Simulation summary

According to r2SCAN, MnPt4 (space group I4/m, No. 87) has an average Bader volume of Mn of 9.7 Å^3 and an average Bader volume of Pt of 16.5 Å^3.